At the r2SCAN+rVV10 level, Pt2Sr3Sb4 in C2/m, no. 12 shows a λ at the reflectance dip of 600 nm and a R_min at the reflectivity dip of 38 %.

According to r2SCAN, Ga5CoLu in P4/mmm, no. 123 has a λ at the reflectance dip of 610 nm and a R_min at the reflectivity dip of 51 %.

At the r2SCAN level, Pt2LaSi in Cmcm, no. 63 shows a λ at the reflectance dip of 510 nm and a R_min at the reflectivity dip of 36 %.

According to r2SCAN, AlZnTm in P6_3/mmc, no. 194 has a λ at the reflectance dip of 480 nm and a R_min at the reflectivity dip of 32 %.

At the r2SCAN+rVV10 level, LaSb in P4/mmm, no. 123 shows a λ at the reflectance dip of 510 nm and a R_min at the reflectivity dip of 47 %.

According to r2SCAN, IrCr in Cmmm, no. 65 has a λ at the reflectance dip of 600 nm and a R_min at the reflectivity dip of 56 %.

At the r2SCAN level, GaInNb6 in R-3, no. 148 shows a λ at the reflectance dip of 480 nm and a R_min at the reflectivity dip of 53 %.

At the r2SCAN level, AuCuSb in F-43m, no. 216 shows a λ at the reflectance dip of 660 nm and a R_min at the reflectivity dip of 52 %.

According to r2SCAN, Al6Ag6Y in Immm, no. 71 has a λ at the reflectance dip of 520 nm and a R_min at the reflectivity dip of 57 %.

According to r2SCAN, Ag4La3Ba in P4/mmm, no. 123 has a λ at the reflectance dip of 690 nm and a R_min at the reflectivity dip of 47 %.

At the r2SCAN level, Mn2Cr in P-3m1, no. 164 shows a λ at the reflectance dip of 600 nm and a R_min at the reflectivity dip of 25 %.

At the r2SCAN level, In2Ru2Y5 in Cmce, no. 64 shows a λ at the reflectance dip of 450 nm and a R_min at the reflectivity dip of 50 %.

At the r2SCAN level, Pd2Y3 in R-3, no. 148 shows a λ at the reflectance dip of 410 nm and a R_min at the reflectivity dip of 34 %.

At the r2SCAN level, Zn2AgCu2 in C2/m, no. 12 shows a λ at the reflectance dip of 480 nm and a R_min at the reflectivity dip of 48 %.

According to r2SCAN, SrMgGaAl2 in Imm2 has a λ at the reflectance dip of 470 nm and a R_min at the reflectivity dip of 51 %.

According to r2SCAN, Pd2TeO6 in P42/mnm has a λ at the reflectance dip of 540 nm and a R_min at the reflectivity dip of 22 %.

At the r2SCAN+rVV10 level, InGeTe in R-3m, no. 166 shows a λ at the reflectance dip of 390 nm and a R_min at the reflectivity dip of 38 %.

At the r2SCAN level, Pt7Sb in Fm-3m, no. 225 shows a λ at the reflectance dip of 420 nm and a R_min at the reflectivity dip of 54 %.

At the r2SCAN level, ErPdCu4 in F-43m shows a λ at the reflectance dip of 550 nm and a R_min at the reflectivity dip of 47 %.

At the r2SCAN level, Ta3NbGa2C2 in P3m1 shows a λ at the reflectance dip of 520 nm and a R_min at the reflectivity dip of 46 %.

At the r2SCAN level, La2Pd5Si in I4mm shows a λ at the reflectance dip of 420 nm and a R_min at the reflectivity dip of 38 %.

At the r2SCAN level, MnVSb in F-43m, no. 216 shows a λ at the reflectance dip of 530 nm and a R_min at the reflectivity dip of 38 %.

According to r2SCAN, PdLaSrGe2 in C2/m, no. 12 has a λ at the reflectance dip of 400 nm and a R_min at the reflectivity dip of 36 %.

According to r2SCAN, LiBaPt2Sn2 in P-3m1 has a λ at the reflectance dip of 670 nm and a R_min at the reflectivity dip of 55 %.

At the r2SCAN level, Ba2Pd5Sb in I4mm shows a λ at the reflectance dip of 420 nm and a R_min at the reflectivity dip of 37 %.

According to r2SCAN, CuPt4Ba2Sb3 in P-4m2, no. 115 has a λ at the reflectance dip of 420 nm and a R_min at the reflectivity dip of 35 %.

According to r2SCAN, Zr4C2AsS in P-6m2 has a λ at the reflectance dip of 530 nm and a R_min at the reflectivity dip of 37 %.

At the r2SCAN level, ZrHfAs2Te2 in Imm2, no. 44 shows a λ at the reflectance dip of 540 nm and a R_min at the reflectivity dip of 38 %.

At the r2SCAN level, Hf3TaC2As2 in P3m1 shows a λ at the reflectance dip of 460 nm and a R_min at the reflectivity dip of 38 %.

According to r2SCAN, In2ZrMg in I4/mmm, no. 139 has a λ at the reflectance dip of 480 nm and a R_min at the reflectivity dip of 49 %.

At the r2SCAN level, La2Ir2In in Immm shows a λ at the reflectance dip of 530 nm and a R_min at the reflectivity dip of 44 %.

According to r2SCAN, Pd3BaSb in Imma, no. 74 has a λ at the reflectance dip of 510 nm and a R_min at the reflectivity dip of 46 %.